Calculated properties

formula; space group; theory; E_f [eV atom⁻¹]
Mg6 O8 Si1; Fm-3m; DFT-HSE06; -2.82
Pd3Zn4; R-3; DFT-r2SCAN; -0.51
Sr2CoNiGe2N; Cm; DFT-r2SCAN; -0.54
Pb3 Sc1; Pm-3m; DFT-r2SCAN; -0.17